Computed values

At the r2SCAN level, trigonal Ti₃C₂O in P3̄m1 shows a magnetization M of 0.00 Bohr magnetons per atom.